{"compound": "ZrWCS", "space_group": "P-6m2", "system": "Te substituting for S (next to 6 Zr), 1 in 8", "method": "DFT (PBE)", "remark": "doubtful: it includes the strain energy of another functional's geometry", "ΔE_sub [eV]": 2.77}
{"compound": "ordered WS1.75Se0.25", "space_group": "Cm", "system": "phosphorus replacing sulfur (site 4 of 7), substituted fraction x = 1/14", "method": "PET-OMat-S+D3(BJ) (machine-learned potential)", "ΔE_sub [eV]": 1.47}
{"compound": "HfTaNbC3", "space_group": "I4mm", "system": "molybdenum replacing niobium, substituted fraction x = 1/5", "method": "MS2", "remark": "doubtful: it includes the strain energy of another functional's geometry", "ΔE_sub [eV]": 1.41}
{"compound": "FeCoNi", "space_group": "I4mm", "system": "manganese replacing cobalt, substituted fraction x = 1/9", "method": "SevenNet-l3i5 (machine-learned potential)", "remark": "doubtful: it relaxed to a cell whose proportions differ from the given one's by over 8%", "ΔE_sub [eV]": 0.40}